Calculations on the complex formed by silicon substituting for gallium and an oxygen interstitial (Si_{Ga}–O_{i}) in ZnGaInO4 in P2/m, No. 10 (Ga and Zn ordered in rows, charge -1, C1 symmetry, local vibrational mode: the 2nd highest of 4) with r²SCAN (remark: its lab check passed, but had no case like this) yield a Δω_harm (²⁸Si→³⁰Si at defect Si) of -9.1 cm⁻¹.
Calculations on the gas-phase dissociation Zn(nBu) → Zn + nBu with r2SCAN-D4//ωB97X-D3(BJ) (remark: not checked against measurements) yield a BDE(0 K) of 0.51 eV.
With r2SCAN+rVV10, we obtain for the reaction SiH3CH3(g) → SiH2CH3* + H* (dissociative adsorption; SiH2CH3 goes to the Ge atom and H to the B atom) at the two atoms of one dimer (bare Ge and bare B) on 2×1 reconstruction of the clean Ge(001) surface (2.56 nm² supercell) (remark: this method missed its lab check on barriers; a barrierless path may exist; a higher saddle may lie on the way; a lower path may exist; the saddle covers only a later part of the step; the saddle may be that of another motion) a reaction barrier referenced to the starting point of the path of 0.08 eV, an energy of the transition state above the separated reactants of -0.58 eV and a reverse barrier of 1.18 eV.
With PBEsol, we obtain for polar orthorhombic (Pca21) ZrO2 with Sr on 6.25% of the cation sites and Mo on 6.25% of the cation sites (stress-free, one quasi-random Zr28Sr2Mo2O64 cell, single domain, axis 1 the long one and 3 along the polarization as counted from fluorite) (remark: not checked against measurements) a stiffness tensor element c44 of 70 GPa, a stiffness tensor element c55 of 65 GPa and a stiffness tensor element c66 of 99 GPa.
Calculations on the gas-phase reaction WO2(NEt2)2 → WO2(NEt2) + NEt2 with PBE0-D3(BJ) yield a R(W-N_LG) in the reactant, LG = leaving group of 1.934 Å, a Wiberg-Mayer bond order to the leaving group (total) of 0.95, a reciprocal of the compliance constant of the bond that breaks of 412 N/m, a net Bader charge on the leaving group in the reactant of -0.41 e and a vertical electronic dissociation energy (unrelaxed fragments) of 406 kJ mol⁻¹.
Calculations on pyridine adsorbed on amorphous SiO2 with 2.1 OSiMe3 and 2.1 OH per nm² (coverage 0.69 per nm², intact) with ωB97M-V//r2SCAN+rVV10 (remark: not checked against measurements; distant slab atoms move, so it may depend on the cell's size; one small patch, and a learned potential made the glass; the surface is metastable, as it has a lower form) yield an electronic adsorption energy ΔE_ads, exothermic negative of -0.84 eV.
Calculations on the conversion of adsorbed CH3C(O)2CHC(CH3)O and adsorbed oxygen into adsorbed CH3C(O)2CHC(CH2)O and adsorbed OH on Ru(10-11) with RPBE//rev-vdW-DF2 (remark: not checked against measurements) yield a surface reaction energy ΔE, each adsorbate in its own cell of 0.16 eV.
Calculations on an individual F atom on a defect-free, free-standing trigonal prismatic (1H) WS2 monolayer with r2SCAN+rVV10 (remark: barely checked against measurements) yield a BE at the most stable site (vs. gas-phase atom, positive if bound) of 1.31 eV and an energy relative to ½ F2 (at its deepest site) of -0.47 eV.
With rev-vdW-DF2, we obtain for an adlayer of CoCp on Al/Co-terminated CoAl(110) (1.6 nm² cell) a work function for an areal density of 0.6 adsorbates per nm² of 4.56 eV, an average QTAIM (Bader) charge per adsorbate at 0.6 nm⁻² of -0.30 e, a work function for an areal density of 2.5 adsorbates per nm² of 4.26 eV, an average QTAIM (Bader) charge per adsorbate at 2.5 nm⁻² of -0.44 e, a work function for an areal density of 3.1 adsorbates per nm² of 4.29 eV and an average QTAIM (Bader) charge per adsorbate at 3.1 nm⁻² of -0.46 e.
Calculations on the C + Zr system (two neutral atoms in free space) (screened-to-unscreened ratio of the internuclear potential, for the lowest state found) with scalar-relativistic r2SCAN (remark: not checked against measurements) yield a V(r)/[Z₁Z₂e²/(4πε₀r)] at a separation of 0.125 Å of 0.402, a V(r)/[Z₁Z₂e²/(4πε₀r)] at a separation of 0.15 Å of 0.348, a V(r)/[Z₁Z₂e²/(4πε₀r)] at a separation of 0.2 Å of 0.271, a V(r)/[Z₁Z₂e²/(4πε₀r)] at a separation of 0.25 Å of 0.220, a V(r)/[Z₁Z₂e²/(4πε₀r)] at a separation of 0.3 Å of 0.176 and a V(r)/[Z₁Z₂e²/(4πε₀r)] at a separation of 0.35 Å of 0.141.
Calculations on the reaction RhCp(CO)2* → Rh(CO)2* + (Cp)* on Rh(111) precovered with 10.2 O per nm² (supercell area of 1.57 nm²) with RPBE//rev-vdW-DF2 (remark: the barrier may be far too high, as the path may not begin at the reactant's lowest pose; DFT didn't follow the whole path; the clean surface's value is doubtful; it binds differently on the clean surface) yield a ΔΔE_TS (covered − clean, each vs. gas phase) of 4.18 eV.
With RPBE//rev-vdW-DF2, we obtain for the H-transfer step from adsorbed CCHO to the Mo(111) surface, CCHO* → CCO* + H* a barrier height from the adsorbed reactant to the transition state of 0.59 eV.
Calculations on gaseous S(OH)2⁻ (doublet, anion of: dihydroxosulfur) with ωB97X-D3(BJ) (remark: the ion is at best metastable) yield a distance between the central S atom and a coordinating O atom of 1.880 Å and an O-S-O bond angle of 157 deg.
Calculations on N interstitial inside the layer of free-standing monolayer 2H-MoTe2 with r2SCAN+rVV10 (remark: the same atoms are lower as another defect; not checked against measurements) yield a ΔH_f(q = 0) vs N2 gas of 2.00 eV.
With r²SCAN, we obtain for the H-O pair, with H interstitial and O substituting off-center for Ir, in Ir in Fm-3m, No. 225 (108-site supercell, H–O distance 5.18 Å, no shared host neighbors, H coordinated by 6 Ir and O by 3 Ir) (remark: not checked against measurements; may include binding to the vacancy beside O) an E_b (positive if bound) of 0.025 eV.
Calculations on the Si-N cleavage reaction in silicon nitride wet etching by aqueous H2F3⁻ (model cluster Si(OH)3-NHSiH3) (3 additional explicit H₂O, etchant at 1 mol L⁻¹, associative reaction path) with ωB97M-V/SMD//B3LYP-D4 (remark: this method missed its lab check) yield a ΔE_el(separated reactants → reactant complex) of -56.1 kJ mol⁻¹, an electronic energy of transition state 1 (silicon–fluorine bond formation) referenced to the infinitely separated reactants of -28.7 kJ mol⁻¹, an electronic energy of INT (adduct) relative to infinitely separated reactants of -94.9 kJ mol⁻¹, a ΔE(TS2, Si–N cleavage) relative to separated reactants of -86.9 kJ mol⁻¹ and an electronic energy of the post-reaction complex with respect to the separated reactants of -123.5 kJ mol⁻¹.
With rev-vdW-DF2, we obtain for the reaction Ti(CH3CH(CH3)O)2(NH2)* → Ti(CH3CH(CH3)O)(NH2)* + CH3CH(CH3)O* on N/Ti-terminated TiN(100) (remark: this method puts whole depositions too far uphill) a surface reaction energy ΔE, each adsorbate in its own cell of 0.92 eV.
With rev-vdW-DF2, we obtain for the reaction AlH2(Cp)* → AlH2* + (Cp)* on Al/Ni-terminated NiAl(110) (remark: this method puts whole depositions too far uphill) a surface reaction energy ΔE, each adsorbate in its own cell of 0.24 eV.
Calculations on the reaction N-H* + GeH4 → N-GeH3* + H2 on amorphous Si3N4 surface with 4.3 NH2 nm⁻² and 4.3 NH nm⁻² (1.16 nm² supercell, gas pressure 10 Pa) with transition-state theory on HSE06-D3(BJ)//r2SCAN+rVV10 (remark: not checked against measurements; its edge-sharing tetrahedra may be unusually reactive; one patch of a glass that a learned potential made; the slab has a lower form) yield a decadic logarithm of the rate constant for release of the gaseous product from the surface in s⁻¹ at 250 °C of 12.7.
With r2SCAN ΔSCF, we obtain for an oxygen interstitial (O_{i}) in MgO in Fm-3m, No. 225 (charge 0, atom: O with 6 Mg at 2.05 to 2.17 Å and 1 O at 2.53 Å, 3.7 Å from the defect) (remark: such values missed their lab check) an O 1s XPS chemical shift relative to the defect-free host of -0.24 eV, an initial-state term of ΔE_B(O 1s) (defective minus perfect crystal) of -0.23 eV and a screening contribution to the O 1s binding-energy shift with respect to the pristine crystal of -0.01 eV.
With HSE06 (partly with r2SCAN force constants) + T-matrix and Boltzmann transport, we obtain for fluorine substituting for carbon (F_{C}) in 4H-SiC in P6_3mc, No. 186 (4H crystal, +1 charged defects at 1E20 cm^-3, F relaxes away from the C h-site, no scattering by free electrons or holes) (remark: the same calculation in r2SCAN missed its lab check on dopants that give free carriers; the defect's scattering is probably a little low; from a small supercell, whose images affect the defect strongly) a mean phonon-defect scattering rate τ⁻¹ at a frequency of 2 THz of 1.1 ns⁻¹, a mean phonon-defect scattering rate τ⁻¹ at a frequency of 3 THz of 8.8 ns⁻¹, a mean phonon-defect scattering rate τ⁻¹ at a frequency of 4 THz of 190 ns⁻¹, a mean phonon-defect scattering rate τ⁻¹ at a frequency of 6 THz of 170 ns⁻¹, a mean phonon-defect scattering rate τ⁻¹ at a frequency of 8 THz of 110 ns⁻¹ and a mean phonon-defect scattering rate τ⁻¹ at a frequency of 12 THz of 100 ns⁻¹.
Calculations on the gas-phase dissociative electron attachment e⁻ + triaz → CH3CHNNNCH(CH3)2⁻ + CH3 (parent molecule: the neutral radical of the 1,3-diisopropyltriazenido ligand) with B2GP-PLYP-D3(BJ)//ωB97X-D3(BJ) (remark: not checked against measurements) yield a minimum energy thermochemically required for the reaction at 0 K of 0.90 eV.
With ωB97M(2)//PBE0-D3(BJ), we obtain for the gas-phase reaction Sn(OEt)2 → Sn(OEt) + OEt (remark: not checked against measurements) a bond dissociation enthalpy (BDE) at 298 K of 349.1 kJ mol⁻¹.
Calculations on an O atom (bonded to 2 Si at 1.59 to 1.63 Å with an angle of 154°; 2.6 Å from the defect's centre; 0.4 Å into the amorphous Si4O5N2 from the interface) at interstitial H (charge +1; 1.0 Å into the Si from the interface) in a stack of Si4O5N2/Si(001) with PBEsol ΔSCF on HSE06 geometries (remark: atoms' shifts narrowly missed their lab check; one small model of the interface) yield an oxygen 1s binding energy minus its average over the interior of the amorphous Si4O5N2 lacking the defect of 0.06 eV, an initial-state term of the O 1s XPS chemical shift, measured from the mean peak position within the amorphous Si4O5N2 layer of the model without the defect of 0.81 eV and a ΔBE(O 1s), final-state component, w.r.t. avg. BE inside defect-free a-Si4O5N2 of -0.75 eV.
Calculations on aqueous [Hf(C3H2O4)(OH)3(H2O)]⁻ (distorted octahedral, singlet, ligand bound by 2 carboxyl O; ligand, in any protonation state: malonate) with B3LYP-D4/C-PCM with no outer waters yield an O–H bond length for the most positively charged H of 0.971 Å, a zero-point vibrational energy of 299.5 kJ mol⁻¹ and a number of atoms coordinated to Hf of 6.
With LAK on r2SCAN geometries, we obtain for a Zn atom (bonded to 4 O; 2.56 Å from the defect) at interstitial H (charge +1; as a hydroxyl; nearest metals Ga at 2.5 Å, Zn at 2.6 Å, In at 2.7 Å, Zn at 2.8 Å and In at 3.0 Å) in amorphous In-Ga-Zn oxide (In:Ga:Zn = 2:1:1) (remark: such values missed their lab check; a learned potential made the glass; includes a lasting rearrangement of the glass) a C_Q(⁶⁷Zn) of 32.1 MHz.
Calculations on Sb in Pm-3m, No. 221 (geometry optimized at the r²SCAN level) with HSE06 + Boltzmann transport with a constant relaxation time (remark: the same calculation in r2SCAN missed its lab check on Hall coefficients for a constant mean free path; without dispersion, so weakly bound layers or chains may lie too far apart; the lattice has imaginary phonons at 295 K in one or more functionals) yield a normal Hall coefficient at 295 K (low field, negative for n-type conduction) of 0.248 ×10⁻¹⁰ m³/C.
With optB88-vdW//r2SCAN+rVV10, we obtain for the reaction [C5H7O2]* + Mo(NMe2)4 → NMe2* + [C5H7O2]Mo(NMe2)3* (Mo(NMe2)4 = tetrakis(dimethylamido)molybdenum) at a full inhibitor layer of acetylacetone (enol) (bound by Hacac + OH* → C5H7O2* + H2O; 3.6 per nm²), less one molecule per cell, on amorphous Al2O3 with 7.2 OH per 100 Å² of surface (surface cell area 1.11 nm²) (remark: not checked against measurements; a higher saddle may lie on the way; an unconfirmed saddle; one patch of a glass that a learned potential made; the slab has a lower form) a saddle-point energy relative to the isolated reactants of 1.60 eV and an activation energy from the adsorbed state of 2.64 eV.
Calculations on the He + Nb system (two neutral atoms in free space) (lowest-energy electronic solution found, vs. two non-interacting atoms) with scalar-relativistic r2SCAN (remark: not checked against measurements) yield an interaction energy ΔE_int at 0.7 Å of 74.98 eV, an interaction energy ΔE_int at 0.8 Å of 47.56 eV, an interaction energy ΔE_int at 0.9 Å of 30.79 eV, an interaction energy ΔE_int at 1 Å of 19.97 eV, an interaction energy ΔE_int at 1.1 Å of 12.81 eV and an interaction energy ΔE_int at 1.2 Å of 8.076 eV.
With r2SCAN ΔSCF on r2SCAN+rVV10 geometries, we obtain for an O atom (bonded to H and C, and to Ge of the surface) of intact adsorbed MeOH on bare Ge(100) in the p(2×2) buckled-dimer reconstruction (θ = 0.78 nm⁻²) (remark: not checked against measurements; less sure, as electrons probably drifted into a level that the hole pulls down) an O 1s BE shift from O bonded to H and C in methanol vapor of -0.14 eV and a final-state (screening) part of the O 1s shift (relative to O bonded to H and C in gaseous MeOH) of -3.07 eV.
Calculations on gaseous GaH3(CO) (name: carbonyltrihydridogallium) with ωB97M-V//ωB97X-D3(BJ) (remark: not checked against measurements) yield an IP_vert of 10.82 eV, an adiabatic ionization energy of 9.83 eV, an adiabatic electron affinity of 0.52 eV and an anion vertical detachment energy of 1.51 eV.
With HSE06 on r2SCAN+rVV10 geometries, we obtain for wurtzite ZnO alloyed with Be at 41.7% of the cation sites (fully relaxed, single Zn28Be20O48 SQS) (remark: this method missed its lab check) a calculated E_gap (counting any defect levels) of 4.01 eV.